{"compound": "Cl3GeH4N", "space_group": "No. 146", "method": "r2SCAN+rVV10", "bulk modulus [GPa]": 13}
{"compound": "Hg6TeS5", "space_group": "P31m", "method": "DFT (LDA)", "bulk modulus [GPa]": 66}
{"compound": "FeNi9Ti2", "space_group": "No. 123", "method": "MACE-MPA-0 (machine-learned potential)", "bulk modulus [GPa]": 202}
{"compound": "CoInAl2", "space_group": "Cmcm", "method": "DFT-r2SCAN", "bulk modulus [GPa]": 106}
{"compound": "Au7W", "space_group": "No. 139", "method": "PET-OMat-S (machine-learned potential)", "bulk modulus [GPa]": 154}
{"compound": "Ru2Co2Ag", "space_group": "I4mm", "method": "DFT-PBEsol", "bulk modulus [GPa]": 228}
{"compound": "Be3HgS4", "space_group": "P-43m", "method": "DFT-r2SCAN", "bulk modulus [GPa]": 86}
{"compound": "GaNTi3", "space_group": "No. 63", "method": "DFT-r2SCAN", "bulk modulus [GPa]": 167}
{"compound": "CuMgRuTa", "space_group": "No. 216", "method": "DFT-PBEsol", "bulk modulus [GPa]": 177}
{"compound": "O6Os2Sr", "space_group": "No. 193", "method": "N12", "bulk modulus [GPa]": 103}
{"compound": "CsCl-type AuSc", "method": "DFT-PBEsol", "bulk modulus [GPa]": 118}
{"compound": "Hg6MgSe5Te2", "space_group": "No. 160", "method": "PET-OMat-S (machine-learned potential)", "bulk modulus [GPa]": 38}